{"compound": "wurtzite AlN", "space_group": "P63mc", "system": "Sc on Al's site next to a vacancy of Al, charge 0, spin 3/2, about Cs symmetry, nucleus: N with 2 Al at 1.83 Å and 1 Sc at 2.00 Å, 3.23 Å from the atom with the most spin", "method": "DD-PBE0 on HSE06 geometries", "isotropic hyperfine parameter A_iso of ¹⁴N [MHz]": 10.1, "axial part b of the ¹⁴N hyperfine interaction (A∥ = a_iso + 2b) [MHz]": 6.50, "¹⁴N quadrupole coupling constant e²qQ/h [MHz]": 3.41, "spin density integrated over the atom's Voronoi cell [electrons]": 0.431}
{"compound": "GaN", "system": "Mn–Mg defect pair (Mn_Ga–Mg_Ga), charge +1, spin 1, about Cs symmetry, nucleus: N with 1 Mn at 1.76 Å, 2 Ga at 2.02 Å and 1 Mg at 2.14 Å, 1.76 Å from the atom with the most spin", "method": "PBEsol on HSE06 geometries", "isotropic hyperfine parameter A_iso of ¹⁴N [MHz]": -1.23, "axial part b of the ¹⁴N hyperfine interaction (A∥ = a_iso + 2b) [MHz]": -1.57, "spin density integrated over the atom's Voronoi cell [electrons]": 0.046}
{"compound": "h-BN", "space_group": "P63/mmc", "system": "Mg on B's site next to N on B's site, at the measured lattice, charge +2, spin 1/2, about C1 symmetry, nucleus: N with 3 N at 1.27 to 1.36 Å, part of the defect, 4.04 Å from the atom with the most spin", "method": "PBEsol on HSE06 geometries", "isotropic hyperfine parameter A_iso of ¹⁴N [MHz]": -0.21, "axial part b of the ¹⁴N hyperfine interaction (A∥ = a_iso + 2b) [MHz]": -0.28, "¹⁴N quadrupole coupling constant e²qQ/h [MHz]": 1.33, "spin density integrated over the atom's Voronoi cell [electrons]": -0.002}
{"compound": "beta-Si3N4", "space_group": "P63/m", "system": "C on Si's site next to Ti on Si's site, charge -1, spin 1/2, about Cs symmetry, nucleus: N with 2 Si at 1.67 to 1.68 Å and 1 Ti at 1.93 Å, 1.93 Å from the atom with the most spin, mean of 2 alike", "method": "r2SCAN on HSE06 geometries", "remark": "in a test radical the isotropic part was over 25% off the all-electron value", "isotropic hyperfine parameter A_iso of ¹⁴N [MHz]": -3.28, "axial part b of the ¹⁴N hyperfine interaction (A∥ = a_iso + 2b) [MHz]": -0.58}